According to PET-OMat-S (machine-learned potential), ordered Si0.5Ge0.5 (P-6m2) (uniaxial [11-20] strain of -1%) has a mean atomic volume of 21.8 Å³ per atom.